Computed values

germanium–silicon with 5% silicon content, grown at 550 °C and doped with gallium to 10^20.11 atoms/cm³
functional: VASP (PBEsol)
base-10 logarithm of the hole concentration per cm³: 20.11

niobium-doped WS₂ with a dopant concentration of 10^20.7 cm⁻³, grown at 1100 °C and anion share 0.75
functional: VASP (PBEsol)
base-10 logarithm of the hole concentration per cm³: 20.70
acceptor level above the valence band maximum: 0.110 eV
thermodynamic supersaturation: -0.162 eV

crystal of GaP with zinc doping of 10^18.3 per cm³, thermally annealed at 625 °C following 800 °C growth at anion share 0.5 under hydrogen at 10^−1.5 bar
functional: VASP (PBEsol)
base-10 logarithm of the hole concentration per cm³: 18.19
acceptor level above the valence band maximum: 0.0404 eV
thermodynamic supersaturation: -0.850 eV

aluminum-doped 4H-SiC with a doping concentration of 10^20.3 cm⁻³, grown at 2100 °C and anion share 1
functional: VASP (PBEsol with hybrid band edges)
base-10 logarithm of the hole concentration per cm³: 17.93
acceptor level above the valence band maximum: 0.354 eV
thermodynamic supersaturation: 0.0484 eV